Simulation summary

compound & symmetry & system & theory & result & expt. \\
\hline
Cu$_{2}$Si$_{3}$B$_{2}$S$_{10}$ & C222, no. 21 & - & r2SCAN & density ρ 3.07 g cm⁻³; formation energy ΔE$_{cp}$ relative to the most competing phases 61 meV per atom; atomisation energy per atom 4.30 eV/atom & - \\
GdMnCoCu3 & Amm2 & - & r2SCAN & density ρ 8.52 g cm⁻³; formation energy ΔE$_{cp}$ relative to the most competing phases 80 meV per atom; atomisation energy per atom 4.05 eV/atom; Fermi-level density of states 0.56 per eV per atom & - \\
PdSrBaO$_{3}$ & Fddd, no. 70 & - & r2SCAN+rVV10 & density ρ 6.51 g cm⁻³; formation energy ΔE$_{cp}$ relative to the most competing phases 7 meV per atom; atomisation energy per atom 5.13 eV/atom & - \\
PbIn & P6$_{3}$/mmc, no. 194 & - & r2SCAN & density ρ 9.22 g cm⁻³; atomisation energy per atom 2.59 eV/atom; Fermi-level density of states 0.49 per eV per atom & - \\
NbTeI & P31m, no. 157 & - & r2SCAN+rVV10 & density ρ 6.55 g cm⁻³; formation energy ΔE$_{cp}$ relative to the most competing phases 120 meV per atom; atomisation energy per atom 4.08 eV/atom & - \\
CuTi2O5 & C2/c & - & r2SCAN+U & density ρ 4.68 g cm⁻³; formation energy ΔE$_{cp}$ relative to the most competing phases 57 meV per atom & - \\
Li$_{3}$Se$_{4}$ & C2, no. 5 & - & r2SCAN+rVV10 & density ρ 3.75 g cm⁻³; formation energy ΔE$_{cp}$ relative to the most competing phases 57 meV per atom; atomisation energy per atom 3.10 eV/atom & - \\
TaAg$_{3}$Te$_{4}$ & P-43m, no. 215 & - & r2SCAN+rVV10 & density ρ 6.57 g cm⁻³; formation energy ΔE$_{cp}$ relative to the most competing phases 0 meV per atom; atomisation energy per atom 3.70 eV/atom & - \\
AlInLi$_{2}$ & R-3m, no. 166 & - & r2SCAN & density ρ 3.63 g cm⁻³; formation energy ΔE$_{cp}$ relative to the most competing phases 21 meV per atom; atomisation energy per atom 2.55 eV/atom; Fermi-level density of states 0.16 per eV per atom & - \\
IrSiS & P2$_{1}$/c, no. 14 & - & r2SCAN+rVV10 & density ρ 8.95 g cm⁻³; formation energy ΔE$_{cp}$ relative to the most competing phases 73 meV per atom; atomisation energy per atom 5.81 eV/atom & - \\
KAu5Ga8 & P-3m1 & - & r2SCAN & density ρ 8.79 g cm⁻³; formation energy ΔE$_{cp}$ relative to the most competing phases 50 meV per atom; atomisation energy per atom 3.13 eV/atom; Fermi-level density of states 0.26 per eV per atom & - \\
ZnNiMn2O6 & R3 & - & r2SCAN+U & density ρ 5.69 g cm⁻³; formation energy ΔE$_{cp}$ relative to the most competing phases 13 meV per atom & - \\
YCa$_{2}$Si$_{5}$ & Amm2, no. 38 & - & r2SCAN+rVV10 & density ρ 3.05 g cm⁻³; formation energy ΔE$_{cp}$ relative to the most competing phases 36 meV per atom; atomisation energy per atom 4.65 eV/atom; Fermi-level density of states 0.27 per eV per atom & - \\
Tc$_{4}$ZrSc & P6$_{3}$mc, no. 186 & - & r2SCAN & density ρ 8.65 g cm⁻³; formation energy ΔE$_{cp}$ relative to the most competing phases -3 meV per atom; atomisation energy per atom 6.14 eV/atom; Fermi-level density of states 0.97 per eV per atom & - \\
trisodium phosphate & R3c, no. 161 & - & r2SCAN & density ρ 2.79 g cm⁻³; atomisation energy per atom 4.59 eV/atom & Na3PO4 (P-421c): cohesive energy 3550.7 kJ/mol (enthalpy of atomisation at 298 K) \\
SrZn2(AsO4)2 & P21/c & - & r2SCAN & density ρ 4.24 g cm⁻³; formation energy ΔE$_{cp}$ relative to the most competing phases -23 meV per atom; atomisation energy per atom 4.44 eV/atom & - \\
LiNb13O33 & C2/m & - & r2SCAN & density ρ 4.37 g cm⁻³; formation energy ΔE$_{cp}$ relative to the most competing phases 22 meV per atom; atomisation energy per atom 6.67 eV/atom & - \\
GeBrCl$_{2}$ & Pnma, no. 62 & without spin polarization & r2SCAN+rVV10 & density ρ 3.64 g cm⁻³; atomisation energy per atom 2.72 eV/atom; Fermi-level density of states 0.458 per eV per atom & - \\
HgKCsGe & Pnma, no. 62 & - & r2SCAN+rVV10 & density ρ 5.10 g cm⁻³; formation energy ΔE$_{cp}$ relative to the most competing phases 42 meV per atom; atomisation energy per atom 1.87 eV/atom & - \\
Th$_{2}$PN$_{2}$H & Cmcm, no. 63 & - & r2SCAN+D4 & density ρ 8.54 g cm⁻³; formation energy ΔE$_{cp}$ relative to the most competing phases 62 meV per atom & - \\
ThMgSe$_{3}$ & Cmcm, no. 63 & - & r2SCAN & density ρ 6.68 g cm⁻³; formation energy ΔE$_{cp}$ relative to the most competing phases 10 meV per atom; atomisation energy per atom 4.86 eV/atom & - \\
stannite HgCu$_{2}$SiTe$_{4}$ & I-42m, no. 121 & - & r2SCAN+rVV10 & density ρ 6.53 g cm⁻³; formation energy ΔE$_{cp}$ relative to the most competing phases 0 meV per atom; atomisation energy per atom 3.11 eV/atom & density 6.551 g/cm³ (stannite, 300 K, X-ray) \\
GeNbCl$_{5}$F$_{3}$ & P-1, no. 2 & - & r2SCAN+rVV10 & density ρ 2.77 g cm⁻³; formation energy ΔE$_{cp}$ relative to the most competing phases 35 meV per atom; atomisation energy per atom 3.97 eV/atom & - \\
Fe$_{6}$Ta$_{5}$GeSb$_{4}$ & I-4, no. 82 & - & r2SCAN & density ρ 11.50 g cm⁻³; formation energy ΔE$_{cp}$ relative to the most competing phases 118 meV per atom; atomisation energy per atom 5.19 eV/atom; Fermi-level density of states 0.40 per eV per atom & - \\
IrCoSb$_{6}$ & Pmmn, no. 59 & - & r2SCAN & density ρ 8.36 g cm⁻³; formation energy ΔE$_{cp}$ relative to the most competing phases 9 meV per atom; atomisation energy per atom 3.65 eV/atom & - \\
Al$_{2}$AgLiTe$_{4}$ & Pc, no. 7 & - & r2SCAN & density ρ 4.63 g cm⁻³; formation energy ΔE$_{cp}$ relative to the most competing phases 3 meV per atom; atomisation energy per atom 3.23 eV/atom & - \\
Li3AgPb2Te4 & P3m1 & - & r2SCAN+rVV10 & density ρ 6.29 g cm⁻³; formation energy ΔE$_{cp}$ relative to the most competing phases 26 meV per atom; atomisation energy per atom 3.14 eV/atom & - \\
Mn$_{2}$Ta & Fd-3m, no. 227 & - & r2SCAN & density ρ 11.68 g cm⁻³; formation energy ΔE$_{cp}$ relative to the most competing phases 42 meV per atom; atomisation energy per atom 4.86 eV/atom; Fermi-level density of states 0.87 per eV per atom & - \\
Ba$_{4}$As$_{2}$Se & I-42d, no. 122 & - & r2SCAN+rVV10 & density ρ 5.32 g cm⁻³; formation energy ΔE$_{cp}$ relative to the most competing phases -41 meV per atom; atomisation energy per atom 4.22 eV/atom & - \\
Dy3Er3Pb2B2 & R-3m & - & r2SCAN & density ρ 9.52 g cm⁻³; formation energy ΔE$_{cp}$ relative to the most competing phases 46 meV per atom; Fermi-level density of states 0.25 per eV per atom & - \\
CdAg$_{4}$P$_{12}$ & P2$_{1}$/c, no. 14 & - & r2SCAN & density ρ 4.60 g cm⁻³; formation energy ΔE$_{cp}$ relative to the most competing phases 8 meV per atom; atomisation energy per atom 3.20 eV/atom & - \\
Sn$_{3}$Te$_{2}$Se & Cm, no. 8 & - & r2SCAN+rVV10 & density ρ 6.32 g cm⁻³; formation energy ΔE$_{cp}$ relative to the most competing phases 18 meV per atom; atomisation energy per atom 3.35 eV/atom & - \\